Computed values

| compound | space group | case | functional | remark | energy relative to the unstrained cell [meV/atom] | uniaxial stress, positive in tension [GPa] |
|---|---|---|---|---|---|---|
| calcite-type iron borate | - | ε = +1.6% along [0001], all other strain components zero | MACE-MPA-0 (machine-learned potential) | not the ground state | 1.507 | 3.182 |
| Hg4Zn4S3Te5 | P3m1 | +3.6% uniaxial strain along [1-100], other dimensions held | Stillinger-Weber (force field) | - | 8.474 | 2.696 |